Computed values

tetragonal Zn2IrTa [#119], (100) surface, 8.3 Å thick film by PET-OMat-S (machine-learned potential) → surface energy γ 1.74 J m⁻²